Calculated properties

DFT (r2SCAN) predicts that ScGa2 (space group I41/amd) has a formation energy of -0.56 eV/atom. r2SCAN+rVV10 gives RbLuMnSe₃ (rubidium lutetium manganese selenide) (space group Cmcm) a nearest neighbours (Mn–Se) of 2.47 Å, a nearest neighbours (Lu–Se) of 2.82 Å and a nearest neighbours (Rb–Se) of 3.43 Å. DFT (r2SCAN) gives Mn3GeN (space group I4/mcm) a states at the Fermi level per eV per atom of its element (Mn 3d) of 0.50, a states at the Fermi level per eV per atom of its element (Ge 4s) of 0.017, a states at the Fermi level per eV per atom of its element (Ge 4p) of 0.20 and a states at the Fermi level per eV per atom of its element (N 2p) of 0.096. DFT (r2SCAN) predicts that NbV₂Rh intermetallic (space group Ama2) has a colour CIELAB (L*) of 86, a colour CIELAB (a*) of -1, a colour CIELAB (b*) of 6 and a colour CIELAB (C*) of 6.